DFT results

Sb3B4N7 (Cm), at 2 GPa by LAK (remark: doubtful) → hole mass (harmonic mean over directions) 0.886 m_e
CdSnO2 (P4mm) by TASK → hole mass (harmonic mean over directions) 0.755 m_e
HgZn4S5 (R3m), +1.2% shear strain between [0001] and [11-20] by PBE (remark: doubtful) → hole mass (harmonic mean over directions) 0.460 m_e, energy relative to the unstrained cell 0.196 meV/atom, shear stress 0.243 GPa
Sn5S9Se (P3m1) by PBE → hole mass (harmonic mean over directions) 0.542 m_e
thortveitite-type V2Zn2O7, under uniaxial strain of -2.4% in the [100] direction by PBEsol (remark: doubtful) → hole mass (harmonic mean over directions) 2.735 m_e
TiBr2, 2D slab, εxx = +2.4%, other strain components zero, x ∥ shortest lattice vector by r²SCAN (remark: doubtful: the gap is so narrow that the bands may be inverted) → hole mass (harmonic mean over directions) 2.429 m_e
HfZr2TiSe8 (Amm2) by PBE (remark: doubtful: the gap is so narrow that the bands may be inverted) → hole mass (harmonic mean over directions) 0.254 m_e
SnHfSr2O6 (I4/m) by r²SCAN (remark: doubtful) → hole mass (harmonic mean over directions) 2.060 m_e
GaYN2 (R-3m) by r²SCAN → hole mass (harmonic mean over directions) 0.718 m_e
Pb2ZrTiO6 (P4/mmm) by PBE → hole mass (harmonic mean over directions) 0.446 m_e
thortveitite (Sc2Si2O7) by PBEsol → hole mass (harmonic mean over directions) 3.106 m_e
AlB7As8 (Fmm2) by rev-vdW-DF2 (remark: doubtful) → hole mass (harmonic mean over directions) 0.417 m_e
Hf2GeSiO8 (C2) by PBEsol (remark: doubtful) → hole mass (harmonic mean over directions) 2.485 m_e
Pb6S5Se (C2/m) by revPBE (remark: doubtful) → hole mass (harmonic mean over directions) 0.144 m_e
rock-salt MgS (Fm-3m) by PBE+D3(BJ) → hole mass (harmonic mean over directions) 0.500 m_e
WMgSr2O6 (I4/m) by PBEsol (remark: doubtful) → hole mass (harmonic mean over directions) 1.908 m_e